Computed values

## orthorhombic GaRhS (Pmn21), uniaxial strain ε = +2% along [010]
LAK results
computed direct gap Eg,dir: 0.775 eV

## cubic Cu6InSn (Fm-3m)
rev-vdW-DF2 results
remark: doubtful: it includes the strain energy of another functional's geometry
enthalpy of formation: 0.1 eV/atom